Ni₂PdIrSi₄ in Pm, -1% biaxial strain parallel to (010) / DFT-PBE / electronic DOS in a window of about ±0.2 eV centered on the Fermi energy: 0.286 states/eV per atom
Ga₂NAs in P3m1 / revPBE+D3(BJ) / electronic DOS in a window of about ±0.2 eV centered on the Fermi energy: 0.134 states/eV per atom
Ti₃TaSi₄ in Pmmm / DFT-r2SCAN / electronic DOS in a window of about ±0.2 eV centered on the Fermi energy: 0.566 states/eV per atom
VWS₄, ultrathin sheet / DFT-PBEsol / electronic DOS in a window of about ±0.2 eV centered on the Fermi energy: 0.511 states/eV per atom
L12 Cu₃Pd in Pm3̄m / r2SCAN+SOC / electronic DOS in a window of about ±0.2 eV centered on the Fermi energy: 0.352 states/eV per atom / average Fermi velocity: 6.718 10⁵ m/s
PbPt in P6₃/mmc / SCAN / electronic DOS in a window of about ±0.2 eV centered on the Fermi energy: 0.475 states/eV per atom / average Fermi velocity: 8.010 10⁵ m/s
VAlAs₂Br₂ in I4̄m2, +2% biaxial strain parallel to (001) / DFT-PBE (remark: doubtful) / electronic DOS in a window of about ±0.2 eV centered on the Fermi energy: 1.050 states/eV per atom
Ga₂Se₂Te in R3m / r2SCAN+rVV10 / electronic DOS in a window of about ±0.2 eV centered on the Fermi energy: 0.260 states/eV per atom
CoGaO₃ in Pm3̄m, using the InCoO₃ cell parameters / DFT-PBEsol / electronic DOS in a window of about ±0.2 eV centered on the Fermi energy: 0.713 states/eV per atom / spin polarization near the Fermi level: -64.46 % / maximum site-projected spin moment: 1.433 μB
CuRuCo in I4mm / LAK / electronic DOS in a window of about ±0.2 eV centered on the Fermi energy: 0.865 states/eV per atom / average Fermi velocity: 3.905 10⁵ m/s / spin polarization near the Fermi level: -2.72 % / maximum site-projected spin moment: 1.947 μB
WTi in Cmmm / DFT-r2SCAN / electronic DOS in a window of about ±0.2 eV centered on the Fermi energy: 1.316 states/eV per atom / average Fermi velocity: 4.074 10⁵ m/s
dhcp Al / DFT-PBE / electronic DOS in a window of about ±0.2 eV centered on the Fermi energy: 0.411 states/eV per atom / average Fermi velocity: 13.02 10⁵ m/s
C16 CuAl₂, under 6 GPa pressure / DFT (LDA) / electronic DOS in a window of about ±0.2 eV centered on the Fermi energy: 0.326 states/eV per atom
NbRh2 in P6422, at 4.5 GPa / optB88-vdW / electronic DOS in a window of about ±0.2 eV centered on the Fermi energy: 0.905 states/eV per atom
TlIn3SbBi3 in Amm2, -1.5% biaxial strain in the (001) plane / DFT (LDA) (remark: doubtful) / electronic DOS in a window of about ±0.2 eV centered on the Fermi energy: 0.300 states/eV per atom
ZnB₄Ge in Pmmm, using the ZnB₄Pb cell parameters / DFT-PBE / electronic DOS in a window of about ±0.2 eV centered on the Fermi energy: 0.277 states/eV per atom
WTiSi₄ in F222, +1.6% biaxial strain parallel to (001) / DFT-PBEsol / electronic DOS in a window of about ±0.2 eV centered on the Fermi energy: 0.334 states/eV per atom / strain energy E_s: 6.468 meV per atom / half-trace of the in-plane stress tensor (compression negative): 4.862 GPa
NiNa₅SO₂ in P4/mmm, +1% biaxial strain parallel to (100) / DFT-PBEsol / electronic DOS in a window of about ±0.2 eV centered on the Fermi energy: 0.611 states/eV per atom / spin polarization near the Fermi level: -100 % / maximum site-projected spin moment: 0.782 μB / strain energy E_s: 1.064 meV per atom / half-trace of the in-plane stress tensor (compression negative): 0.989 GPa
AlNiFeAg in F4̄3m, using the RuFeNiAl cell parameters / DFT (LDA) / electronic DOS in a window of about ±0.2 eV centered on the Fermi energy: 0.958 states/eV per atom / average Fermi velocity: 2.873 10⁵ m/s / spin polarization near the Fermi level: -62.08 % / maximum site-projected spin moment: 2.534 μB
HfWSi4 in F222 / DFT-PBE / electronic DOS in a window of about ±0.2 eV centered on the Fermi energy: 0.263 states/eV per atom
ThOs2Si2 in I4/mmm, +1.5% uniaxial strain along [001] / TPSS / electronic DOS in a window of about ±0.2 eV centered on the Fermi energy: 0.521 states/eV per atom
Ga4O4TeSe in Cmmm / LAK (remark: doubtful) / electronic DOS in a window of about ±0.2 eV centered on the Fermi energy: 0.181 states/eV per atom
Nb₂VCN₂ in I4mm / DFT-PBE / electronic DOS in a window of about ±0.2 eV centered on the Fermi energy: 0.648 states/eV per atom / spin polarization near the Fermi level: 27.76 % / maximum site-projected spin moment: 0.853 μB / Drude ħω_p (rms average over x, y and z): 6.152 eV / intraband plasma frequency ω_p (E ∥ ab): 6.904 eV / direction-averaged ρλ: 6.674 10⁻¹⁶ Ω m²
MoHfTi₂C₄ in C2/m, uniaxial strain ε = -1.2% along [010] / DFT-r2SCAN / electronic DOS in a window of about ±0.2 eV centered on the Fermi energy: 0.321 states/eV per atom / strain energy E_s: 2.442 meV per atom / applied uniaxial stress (σ > 0 for tension): -5.892 GPa
Ir₃Zr₂Li₃B in R3m, uniaxial strain ε = -1.5% along [0001] / DFT-PBEsol / electronic DOS in a window of about ±0.2 eV centered on the Fermi energy: 0.580 states/eV per atom / strain energy E_s: 2.050 meV per atom / applied uniaxial stress (σ > 0 for tension): -2.906 GPa
ZrY₂Ba in P6̄m2, uniaxial strain ε = +1% along [11̄00] / DFT-PBE / electronic DOS in a window of about ±0.2 eV centered on the Fermi energy: 1.337 states/eV per atom
Zr₂CN in R3̄m, uniaxial strain ε = -2.25% along [112̄0] / DFT-PBEsol / electronic DOS in a window of about ±0.2 eV centered on the Fermi energy: 0.254 states/eV per atom / average Fermi velocity: 8.172 10⁵ m/s / strain energy E_s: 8.685 meV per atom / applied uniaxial stress (σ > 0 for tension): -10.03 GPa
HgAg₂ in P6/mmm / DFT-PBEsol / electronic DOS in a window of about ±0.2 eV centered on the Fermi energy: 0.327 states/eV per atom
MnP-type NiSi in Pnma, -1% biaxial strain in the (001) plane / DFT-r2SCAN / electronic DOS in a window of about ±0.2 eV centered on the Fermi energy: 0.246 states/eV per atom / strain energy E_s: 2.620 meV per atom / half-trace of the in-plane stress tensor (compression negative): -3.610 GPa
rutile WO₂ / DFT-PBE / electronic DOS in a window of about ±0.2 eV centered on the Fermi energy: 0.299 states/eV per atom
HfWS₃Te in P3m1, under 1 GPa pressure / r2SCAN+rVV10 / electronic DOS in a window of about ±0.2 eV centered on the Fermi energy: 0.390 states/eV per atom
Au₃In₃N₂Bi₂ in P4mm / DFT-PBE / electronic DOS in a window of about ±0.2 eV centered on the Fermi energy: 0.457 states/eV per atom